compound & system & method & mean bond length around N [Å] \\
\hline
P21/c ZrO₂ with N and F substituting for 1.56% and 1.56% of the anions respectively & supercell of Zr₃₂O₆₂NF, σij = 0 for all components & r²SCAN+rVV10 & 2.127 \\